When a (101)-oriented surface of CuAlSnS₄ in No. 82 is calculated with DFT (r2SCAN) (remark: may be polar), the surface energy is 0.64 J/m2. When a (0001)-oriented surface of ScCo₃Al₆Si₂ in No. 191 is calculated with DFT (r2SCAN), the surface energy is 1.02 J/m2. When the (0001) surface of Li2Ni2Ga3 in R3m (no spin) is calculated with DFT (r2SCAN), the surface energy is 0.63 J/m2. When a (110)-oriented surface of PaCo₂Ga in No. 225 is calculated with DFT (r2SCAN) (remark: perhaps lowered by a distortion), the surface energy is 1.41 J/m2. We ran DFT (r2SCAN) on a (211)-oriented surface of VMo in No. 221 and found that its surface energy is 3.15 J/m2. When a (101̄2)-oriented surface of LaGd in No. 194 is calculated with DFT (r2SCAN), the surface energy is 0.82 J/m2. We ran DFT (r2SCAN) on a (100)-oriented surface of NaPt₂Au₃O₆ in No. 12 and found that its surface energy is 1.01 J/m2. When the (01-12) surface of CoMnSnF6 in R3 is calculated with DFT (r2SCAN) (remark: may be polar), the surface energy is 0.45 J/m2. When a (011)-oriented surface of ThRu₂B₂ in No. 70 is calculated with DFT (r2SCAN), the surface energy is 2.23 J/m2. When a (311)-oriented surface of sulvanite-type copper tantalum telluride is calculated with DFT (r2SCAN) (remark: may be polar), the surface energy is 0.55 J/m2. We ran DFT (r2SCAN) on a (112)-oriented surface of SrCa₄O₄(O₂) in No. 139 and found that its surface energy is 0.76 J/m2. When a (112̄6)-oriented surface of barium aluminum niobate (Ba₂AlNbO₆) in No. 166 is calculated with DFT (r2SCAN), the surface energy is 1.13 J/m2.